Relaxed structures from a DFT study of the aqueous equilibrium [TeO(OH)2(H2O)2] + C2H4O2 ⇌ [Te(C2H3O2)(OH)3(H2O)2]; ligand, in any protonation state: acetate

They can include metastable forms and fragments. Learned potentials proposed many of the starting structures.

A dissolved species (2 C, 8 H, 6 O and 1 Te atoms, singlet), relaxed in B3LYP-D4 in a continuum of water:
17
pbc="F F F"
Te -1.177 0.842 0.349
O 0.857 -0.224 0.918
C 1.486 -1.13 0.256
C 2.777 -1.626 0.862
O 1.072 -1.6 -0.831
H 2.558 -2.1 1.832
H 3.446 -0.773 1.057
H 3.273 -2.349 0.203
O -1.904 -0.461 1.643
O -1.183 -0.352 -1.184
O -3.113 1.193 0.017
O -0.846 2.6 -1.649
H -1.165 -0.948 2.051
H -0.325 -0.893 -1.162
H -3.214 1.999 -0.519
H -1.181 3.48 -1.411
H -1.362 2.34 -2.429

A dissolved species (2 C, 6 H, 5 O and 1 Te atoms, singlet), relaxed in B3LYP-D4 in a continuum of water:
14
pbc="F F F"
Te 0.36 1.805 0.606
O 0.867 -0.394 0.344
C 0.474 -1.214 -0.575
C 0.904 -2.648 -0.397
O -0.218 -0.863 -1.555
H 0.489 -3.032 0.548
H 0.562 -3.269 -1.233
H 2.001 -2.695 -0.317
O -1.031 0.965 1.72
O -0.442 3.622 0.815
O -0.541 1.676 -1.108
H -1.347 3.682 0.459
H -0.477 0.712 -1.419
H -1.6 1.653 2.112

A dissolved species (2 C, 6 H, 5 O and 1 Te atoms, singlet), relaxed in B3LYP-D4 in a continuum of water:
14
pbc="F F F"
Te -0.954 -0.858 -1.713
O 0.962 -0.142 -0.147
C 0.874 0.808 0.652
C 1.995 1.186 1.57
O -0.206 1.536 0.754
H 1.677 0.996 2.608
H 2.201 2.263 1.479
H 2.895 0.602 1.346
O -2.645 -1.516 -2.522
O -1.849 0.54 -0.873
O -1.145 -2.26 -0.32
H -0.412 -2.192 0.32
H -0.936 1.181 0.09
H -2.458 -2.143 -3.244

A dissolved species (2 C, 8 H, 6 O and 1 Te atoms, singlet), relaxed in B3LYP-D4 in a continuum of water:
17
pbc="F F F"
Te 1.047 -1.288 0.28
O 0.397 1.351 0.242
C -0.781 1.731 0.227
C -1.169 3.18 0.217
O -1.788 0.89 0.219
H -1.796 3.393 1.097
H -0.28 3.821 0.224
H -1.777 3.387 -0.677
O 1.114 -1.033 2.255
O 0.903 -2.319 -2.175
O -0.809 -1.434 0.261
O 1.408 -3.223 0.607
H 1.465 -3.68 -0.252
H 1.993 -0.711 2.527
H 0.008 -2.15 -2.514
H 1.491 -1.824 -2.769
H -1.427 -0.093 0.231

A dissolved species with 12 outer waters (2 C, 32 H, 18 O and 1 Te atoms, singlet), relaxed in B3LYP-D4 in a continuum of water:
53
pbc="F F F"
Te 1.331 1.213 0.694
O 3.102 -0.503 0.322
C 3.1 -1.439 -0.529
C 4.301 -2.344 -0.628
O 2.108 -1.669 -1.295
H 4.027 -3.322 -0.197
H 5.161 -1.939 -0.08
H 4.56 -2.51 -1.684
O 0.636 0.057 2.124
O 0.453 0.235 -0.746
O -0.255 2.389 0.875
O 1.89 2.778 -1.245
H -0.334 -0.209 2.005
H 1.049 -0.544 -1.02
H -0.412 2.93 0.052
H 1.028 3.057 -1.62
H 2.371 2.278 -1.958
O -2.073 -2.537 -0.083
H -1.164 -2.928 -0.079
H -2.063 -1.878 -0.811
O -2.892 1.705 1.179
H -3.276 1.946 2.056
H -1.955 2.008 1.19
O 3.344 1.445 -3.079
H 2.976 0.603 -3.448
H 3.584 1.979 -3.85
O 2.384 -0.981 -3.936
H 2.255 -1.35 -3.031
H 1.494 -0.927 -4.314
O -1.883 -0.72 1.924
H -1.982 -1.425 1.229
H -2.343 0.079 1.564
O -3.083 2.129 -1.568
H -2.754 1.233 -1.81
H -3.203 2.063 -0.594
O -3.953 2.022 3.706
H -3.484 2.663 4.261
H -3.664 1.135 4.035
O -0.785 3.571 -1.506
H -1.649 3.089 -1.623
H -1 4.515 -1.545
O 0.48 -3.565 0.045
H 1.005 -3.015 -0.57
H 0.805 -3.276 0.931
O -1.925 -0.385 -1.914
H -1.07 -0.096 -1.515
H -1.711 -0.628 -2.828
O -3.156 -0.544 4.345
H -2.656 -0.731 3.513
H -2.503 -0.617 5.057
O 1.492 -2.563 2.427
H 1.255 -1.61 2.349
H 1.034 -2.869 3.225

A dissolved species with 12 outer waters (2 C, 30 H, 17 O and 1 Te atoms, singlet), relaxed in B3LYP-D4 in a continuum of water:
50
pbc="F F F"
Te 1.491 0.517 -0.485
O 2.047 -1.357 -1.851
C 1.452 -1.764 -2.906
C 1.812 -3.133 -3.426
O 0.564 -1.089 -3.498
H 1.104 -3.854 -2.983
H 1.702 -3.175 -4.518
H 2.828 -3.42 -3.126
O 0.378 -0.905 0.321
O 0.619 1.959 0.614
O 0.18 0.929 -1.894
H -0.34 2.078 0.343
H 0.253 0.212 -2.6
H -0.119 -0.621 1.156
O -2.007 -2.059 -3.553
H -2.566 -1.371 -3.944
H -1.085 -1.732 -3.67
O 0.245 1.909 3.29
H -0.153 2.746 3.576
H 0.444 2.018 2.326
O 3.159 -0.09 1.67
H 2.99 0.292 2.564
H 2.924 -1.04 1.743
O 2.838 2.578 -1.791
H 2.324 2.758 -2.593
H 2.614 3.317 -1.175
O 2.153 -2.726 1.434
H 1.428 -2.215 1.005
H 1.755 -3.107 2.23
O -1.079 -0.396 2.455
H -1.918 -0.189 1.98
H -0.773 0.445 2.858
O 2.694 1.068 4.143
H 2.579 0.403 4.838
H 1.785 1.407 3.957
O -1.865 2.108 -0.409
H -2.411 1.392 -0.002
H -1.426 1.676 -1.169
O -5.872 -0.284 1.269
H -6.024 -0.91 1.996
H -6.407 -0.629 0.537
O -3.168 -0.026 0.714
H -2.879 -0.769 0.127
H -4.131 -0.145 0.881
O 2.032 4.287 0.217
H 1.44 3.53 0.443
H 1.438 5.003 -0.052
O -1.965 -1.991 -0.762
H -1.074 -1.648 -0.537
H -2.012 -1.988 -1.745

A dissolved species with 12 outer waters (2 C, 34 H, 19 O and 1 Te atoms, singlet), relaxed in B3LYP-D4 in a continuum of water:
56
pbc="F F F"
Te -0.701 -0.893 -0.051
O 1.814 -1.569 0.08
C 2.567 -1.829 -0.913
C 4.057 -1.879 -0.69
O 2.105 -2.01 -2.079
H 4.292 -2.134 0.352
H 4.461 -0.874 -0.899
H 4.535 -2.586 -1.381
O -1.141 -2.599 0.837
O -0.527 -1.801 -1.789
O -2.612 -0.716 -0.469
O -0.309 1.251 -1.494
H -0.405 -2.823 1.47
H 0.451 -1.938 -1.976
H -2.891 0.257 -0.473
H 0.206 1.779 -0.833
H 0.331 1.007 -2.204
O -1.58 0.131 2.412
H -1.662 1.088 2.177
H -2.488 -0.239 2.429
O 0.95 2.515 0.562
H 1.467 1.825 1.055
H 1.55 3.284 0.423
O 0.607 -0.571 3.798
H 0.567 -0.387 4.748
H -0.269 -0.301 3.419
O -3.431 1.801 -0.343
H -2.781 2.208 0.275
H -4.249 1.686 0.196
O 2.286 0.524 1.853
H 1.753 0.22 2.621
H 2.235 -0.229 1.223
O -1.194 -0.651 -4.193
H -1.31 -1.365 -4.837
H -1.096 -1.103 -3.322
O -5.638 1.171 1.234
H -5.743 1.739 2.013
H -5.188 0.36 1.567
O -1.559 2.704 1.497
H -1.695 3.48 2.061
H -0.614 2.743 1.188
O 1.077 -2.935 2.42
H 1.583 -2.557 1.672
H 0.952 -2.171 3.027
O -4.073 -1.01 1.859
H -3.629 -1.128 0.987
H -4.356 -1.893 2.14
O 1.335 0.373 -3.569
H 1.722 -0.399 -3.113
H 0.521 0.012 -3.989
O 2.618 4.678 0.121
H 2.258 5.511 0.465
H 2.737 4.839 -0.829
O 3.667 -2.458 -4.299
H 3.132 -2.298 -3.485
H 3.305 -1.84 -4.95
